{"compound": "Al5As3Sb2", "space_group": "#44", "method": "PBEsol", "electron effective mass m* [m0]": 0.33}
{"compound": "SiSe2O6", "space_group": "#14", "method": "optPBE-vdW", "remark": "doubtful", "electron effective mass m* [m0]": 1.35}